Simulation summary

compound; system; method; remark; ¹¹⁵In quadrupole coupling C_Q (eQV_zz/h) [MHz]
low-density amorphous structure of InGaZnO4 at 5.53 grams per cubic centimetre; In atom (bonded to 6 O at 2.05 to 2.34 Å), pristine structure from quench run 5; LAK on r²SCAN geometries; "such values missed their lab check, which had only other elements; a learned potential made the glass"; 141